First-principles data

## reaction Mo((CH3)3CN)2Cl2* + AlH3* → Mo((CH3)3CN)2Cl* + AlH3Cl* on Mo(110)
rev-vdW-DF2 results
remark: this method puts whole depositions too far uphill; a bond is so stretched that an adsorbate may be little more than its pieces
reaction energy (each species adsorbed separately): 0.34 eV